Crystal, Case, Functional, Remark, C_Q(⁶⁷Zn) [MHz]
amorphous InGaZnO4 of low density (5.24 g/cm³), "Zn atom (bonded to 4 O; 3.43 Å from the defect) at interstitial H (charge -1; as H on metal; nearest metals Ga at 1.5 Å, Zn at 2.7 Å, Ga at 2.8 Å, Ga at 3.0 Å and In at 3.0 Å)", HSE06 on r2SCAN geometries, such values missed their lab check; a learned potential made the glass; usually not the lowest form at this charge, -25.7